Computed values

Formula	Case	Theory	Remark	Result
low-density a-InGaZnO₄ (ρ = 4.75 g/cm³)	O atom (bonded to 1 In and 2 Zn; 3.35 Å from the defect) at interstitial H (charge +1; as a hydroxyl; nearest metals Ga at 2.4 Å, Zn at 2.5 Å, Zn at 2.7 Å, Zn at 2.7 Å and Zn at 3.2 Å)	r²SCAN	not checked against measurements; a learned potential made the glass; without the cell's charged background, about 0.2 eV higher per unit of positive charge; with the core hole its sign may differ	O 1s binding energy shift without final-state effects, relative to the O average in the defect-free film 0.12 eV; initial-state oxygen 1s core-electron binding energy minus that of the same atom without the defect 0.19 eV
methylated amorphous SiO₂ with 2.8 Si-CH₃/nm² and 1.4 OH/nm² (model of SiOCH)	reaction O-[C3H9Si]* + HfCl4 → O-HfCl3* + [C3H9Si]Cl at a full inhibitor layer of (dimethylamino)trimethylsilane (bound by SiMe3(NMe2) + H* → SiC3H9* + C2H7N; 0.7 per nm²), 1.45 nm² periodic slab model	HSE06-D3(BJ)//r²SCAN+rVV10	not checked against measurements; one patch of a glass that a learned potential made; the slab may have a lower form	E_TS − E(separated reactants) 0.87 eV; energy barrier with respect to the adsorbed state 1.50 eV; energy change of reaction from isolated reactants to adsorbed products -0.67 eV; reaction energy including product desorption, relative to the separated reactants -0.07 eV